DFT results

Sc3Nb2N4S2 in R-3m was studied in DFT-r2SCAN, where its net moment equals 0.00 μB/atom.
Within DFT-r2SCAN, monoclinic GdCu11BO16P3 in Cm is found to have a density of 5.30 g/cm³, an energy above competing phases of 172 meV/atom and a cohesive energy of 4.83 eV/atom.
orthorhombic Nb3LaO9 in Pna21 was studied in HSEsol, where its energy of formation equals -3.07 eV/atom.
tetragonal Sn2Zn2Cu3NaSe8 in P-4 was studied in r2SCAN+rVV10, where its volume equals 24.0 Å³/atom.
Within r2SCAN, against HSE06's band edges, As replacing Se in orthorhombic AlAc3Se6 in Cmc21 is found to have a dopant acceptor level above the valence-band top of 0.84 eV and a defect's deepest level, from the nearer band edge of 0.84 eV.
cubic Y2O3 in Ia-3 was studied in r2SCAN+U, where its net moment equals 0.00 μB/atom.
rhombohedral Al7Ni4Se2 in R-3m was studied in DFT-r2SCAN, where its density equals 4.50 g/cm³, its energy above competing phases equals 116 meV/atom, its cohesive energy equals 4.38 eV/atom and its states at Fermi level equals 0.29 per eV per atom.
rhombohedral TaAgO3 in R-3c was studied in r2SCAN+rVV10, where its bulk modulus equals 202 GPa.
Within the study of a defect (r2SCAN+rVV10, against HSE06's band edges), interstitial H in MgHgTe2 in I-42d is found to have a defect's formation energy in mid-gap, under the growth that favours it of 1.66 eV and a formation energy of interstitial H⁺ at the valence-band top of 0.84 eV.
The (110) facet of eta′-Sn5Cu6 was studied in RPBE, where its surface energy equals 0.55 J/m2.
Within DFT-HSE06, orthorhombic HfInCuSe3 in Cmcm is found to have a calculated least direct gap of 0.94 eV and a calculated band gap with spin-orbit coupling of 0.94 eV.
rhombohedral Al4Li20H7F25 in R3 (ion: Li, by: vacancy, directions: 3) was studied in a search for hops corrected in HSE06 (with a learned potential, which alone relaxed some or all structures), where its migration barrier for Li by vacancies in all three directions, by HSE06 equals 0.13 eV.